DFT results

rev-vdW-DF2//r²SCAN+rVV10 gives atomic Cl adsorbed on aminated monoclinic HfO2(001), with 3.8 bridging NH2 and 3.8 bridging OH per nm² (coverage 0.95 per nm²) (remark: not checked against measurements; the surface is metastable, as it has a lower form) an energy of adsorption, negative when adsorption is favorable of -1.52 eV and an energy of adsorption from half an isolated Cl2 molecule of -0.10 eV.

r²SCAN+rVV10 predicts that SiMe3(OH) adsorbed on Ru(0001), with a full layer of H in fcc hollows (coverage 0.99 per nm², intact) (remark: not checked against measurements) has an energy of adsorption, negative when adsorption is favorable of -0.45 eV.

RPBE-D3//r²SCAN+rVV10 predicts that MeNH2 adsorbed on Si0.5Ge0.5(100)-(2×1), with one H on each dimer atom (coverage 0.82 per nm², intact) (remark: not checked against measurements; one random arrangement of the alloy) has an energy of adsorption, negative when adsorption is favorable of -0.27 eV.

HSE06-D3//r²SCAN+rVV10 predicts that Si(100)-(2×1) with one F on each dimer atom and adsorbed GeH4 (coverage 0.85 per nm², intact) (remark: not checked against measurements) has an energy of adsorption, negative when adsorption is favorable of -0.28 eV.

RPBE//rev-vdW-DF2 gives HCOOH on Mo(321) (remark: the same calculation in rev-vdW-DF2 missed its lab check) an Ead (negative = bound) of -1.07 eV and a formation energy taking H2O(g), CH4(g) and H2(g) as reference states of 1.07 eV.

r²SCAN+rVV10 predicts that adsorbed H2Se on alpha-cristobalite SiO2(101), 4.9 single SiOH/nm² (coverage 0.61 per nm², intact) (remark: this method missed its lab check) has an energy of adsorption, negative when adsorption is favorable of -0.40 eV.

r²SCAN+rVV10 gives WF6 adsorbed on Ge(100)-(2×1) with one OH and one H per dimer, all OH on the same side of the row (coverage 0.78 per nm², intact) (remark: not checked against measurements) an energy of adsorption, negative when adsorption is favorable of -0.92 eV.

vdW-DF2 predicts that Hf(NEtMe)4 adsorbed on bare β-Mo2N(001) (coverage 0.69 per nm², intact) (remark: the same calculation in r2SCAN+rVV10 missed its lab check; the surface is metastable, as it has a lower form) has an energy of adsorption, negative when adsorption is favorable of -2.01 eV.

RPBE//rev-vdW-DF2 predicts that RuO4 on Ru/Si-terminated RuSi(110) (CsCl prototype) (remark: the same calculation in rev-vdW-DF2 missed its lab check) has an Ead (negative = bound) of -3.15 eV and a formation energy relative to Ru(s), H2O(g) and H2(g) of 2.83 eV.

r²SCAN+rVV10 gives Hf(OiPr)4 adsorbed on W(110), with half a layer of O in threefold hollows (2×1) (coverage 0.59 per nm², intact) (remark: not checked against measurements; counts from the monomer, though the vapour can be largely dimers) an energy of adsorption, negative when adsorption is favorable of -3.08 eV.

rev-vdW-DF2//r²SCAN+rVV10 predicts that NH2 adsorbed on hydroxylated hexagonal La2O3(0001) with 10.0 OH per nm² (coverage 0.83 per nm², intact) (remark: not checked against measurements; one of several forms of this termination; the surface is metastable, as it has a lower form) has an energy of adsorption, negative when adsorption is favorable of -0.68 eV.

ωB97M-V//r²SCAN+rVV10 predicts that MeNH2 adsorbed on amorphous Al2O3 with 7.2 OH per nm² (coverage 0.90 per nm², intact) (remark: not checked against measurements; one small patch, and a learned potential made the glass; the surface is metastable, as it has a lower form) has an energy of adsorption, negative when adsorption is favorable of -1.45 eV.

rev-vdW-DF2 predicts that adsorbed SiH3Br on Si-terminated NbSi2(10-12) (remark: this method missed its lab check) has an Ead (negative = bound) of -1.01 eV and a formation energy taking SiH4(g), HBr(g) and H2(g) as reference states of -1.74 eV.

vdW-DF2 predicts that WF6 adsorbed on TiN(111) terminated by a complete O layer on the sites of the next N layer (coverage 1.08 per nm², intact) (remark: not checked against measurements; an idealized termination) has an energy of adsorption, negative when adsorption is favorable of -0.29 eV.

RPBE//rev-vdW-DF2 gives C2H4* on I-precovered Ir(111), 3.9 I nm⁻² (1.03 nm² cell) (remark: the same calculation in rev-vdW-DF2 missed its lab check on clean surfaces) an Ead (negative = bound) of -0.19 eV and a ΔΔE_ads vs. clean surface (positive = weaker binding) of 0.42 eV.

RPBE//rev-vdW-DF2 predicts that Al(EtCp)I2 adsorbed on Al/Ir-terminated IrAl(110) (remark: the same calculation in rev-vdW-DF2 missed its lab check) has an Ead (negative = bound) of -1.53 eV and a formation energy relative to Al(s), CH4(g), HI(g) and H2(g) of 4.57 eV.

HSE06-D3//r²SCAN+rVV10 gives CoCp(CO)2 adsorbed on β-Si3N4(0001) with 6.0 NH2 and 6.0 NH per nm² (coverage 0.67 per nm², intact) (remark: not checked against measurements) an energy of adsorption, negative when adsorption is favorable of -0.58 eV.

r²SCAN+rVV10 predicts that atomic Br adsorbed on hydroxylated anatase TiO2(001), with 4.7 terminal OH per nm² (coverage 0.78 per nm²) (remark: not checked against measurements; the real surface's reconstruction is left out) has an energy of adsorption, negative when adsorption is favorable of -0.57 eV and an energy of adsorption from half an isolated Br2 molecule of 0.60 eV.

ωB97M-V//r²SCAN+rVV10 predicts that SiMe2(NMe2)2 adsorbed on fluorinated β-Ga2O3(010), with 2.9 terminal F and 8.7 bridging F per nm² (coverage 0.73 per nm², intact) (remark: not checked against measurements; the surface is metastable, as it has a lower form) has an energy of adsorption, negative when adsorption is favorable of -2.52 eV.

r²SCAN+rVV10 gives HBr adsorbed on bare θ-TaN(0001), ending in Ta (coverage 1.12 per nm², intact) (remark: this method missed its lab check; the surface is metastable, as it has a lower form; at best metastable, as a reacted form is lower in r2SCAN+rVV10) an energy of adsorption, negative when adsorption is favorable of -0.52 eV.

rev-vdW-DF2 gives HCHO on Al/Ni-terminated NiAl(110) (remark: this method missed its lab check) an Ead (negative = bound) of -1.22 eV and a formation energy taking CH4(g), H2O(g) and H2(g) as reference states of 1.12 eV.

RPA@PBEsol//r²SCAN+rVV10 predicts that the PH3 adsorption complex on an isolated two-dimensional MoS2 single layer (coverage 0.72 per nm², intact) (remark: not checked against measurements) has an energy of adsorption, negative when adsorption is favorable of -0.14 eV.

r²SCAN+rVV10 gives HF adsorbate on a fluorinated m-ZrO2(-111) slab, 18.0 F atoms/nm² (coverage 0.75 per nm², intact) (remark: not checked against measurements; the surface is metastable, as it has a lower form) an energy of adsorption, negative when adsorption is favorable of -0.78 eV.

vdW-DF2 predicts that PH3 on unpassivated RuAl(110) (coverage 1.00 per nm², intact) (remark: the same calculation in r2SCAN+rVV10 missed its lab check; at best metastable, as a reacted form is lower in r2SCAN+rVV10) has an energy of adsorption, negative when adsorption is favorable of -1.18 eV.

optB88-vdW//rev-vdW-DF2 predicts that Rh(CH2CHCH2)3(ads) on NH-precovered Rh(111) with a NH areal density of 5.7 × 10^14 cm⁻² (1.57 nm² cell) (remark: the same calculation in rev-vdW-DF2 missed its lab check on clean surfaces) has an Ead (negative = bound) of -0.90 eV.

rev-vdW-DF2 predicts that Al(CH3CH(CH2)CH3)2F on the Al termination of Al3Ti(110) (remark: this method missed its lab check; some starts fell apart, so it may be short-lived) has an Ead (negative = bound) of -1.59 eV and a formation energy relative to Al(s), CH4(g), HF(g) and H2(g) of 2.21 eV.

ωB97M-V//r²SCAN+rVV10 predicts that In(CH3)3/GaAs(110) (clean surface) (coverage 0.74 per nm², intact) (remark: the same calculation in r2SCAN+rVV10 missed its lab check; partly dissociated, with a bond stretched by over 18%; at best metastable, as a reacted form is lower in r2SCAN+rVV10) has an energy of adsorption, negative when adsorption is favorable of -1.46 eV.

RPBE gives H2S adsorbed on bare Ta(110) (coverage 0.81 per nm², intact) (remark: the same calculation in r2SCAN+rVV10 missed its lab check; at best metastable, as a reacted form is lower in r2SCAN+rVV10) an energy of adsorption, negative when adsorption is favorable of -0.67 eV.

rev-vdW-DF2 gives AlEt3 adsorbed on bare CoSi2(111), ending in a Si-Co-Si trilayer (coverage 0.91 per nm², intact) (remark: not checked against measurements; counts from the monomer, though the vapour can be largely dimers; at best metastable, as a reacted form is lower in r2SCAN+rVV10) an energy of adsorption, negative when adsorption is favorable of -0.81 eV.